Computed values

Te-substituted 4H-SiC (P63mc, 2.78% of Si atoms replaced, dopant density 1.3×10²¹ cm⁻³) (periodic array of neutral dopants, site beside 4 C (quasi-cubic), at the undoped r2SCAN lattice, site symmetry m, no spin-orbit coupling) was studied in DFT-r2SCAN (remark: not checked against measurements; another form is close in energy, and other methods may prefer it), where its calculated mean energy of the Te p level in the gap (above the valence band edge) equals 1.91 eV, its calculated bottom of the Te p level in the gap (above the valence band edge) equals 1.72 eV, its calculated top of the Te p level in the gap (above the valence band edge) equals 2.13 eV, its occupied fraction of the Te p-like level inside the energy gap equals 100 % and its share on Te of the Te p level in the gap equals 32 %.